Calculated properties

We ran PBEsol on a RuNiGeSi(001) slab in #4 (thickness t = 9.4 Å) and found that its surface energy is 1.90 J/m².
When a CoNiAlAs(010) slab in #26 (thickness t = 11.4 Å) is calculated with LDA, the surface energy is 2.41 J/m².
When a rock-salt manganous oxide(001) slab in #225 (thickness t = 4.3 Å) is calculated with PET-OMat-S (machine-learned potential) (remark: not the ground state), the surface energy is 0.53 J/m².
When a Co₃Al₈(100) slab in #12 (thickness t = 4.0 Å) is calculated with LDA, the surface energy is 1.72 J/m².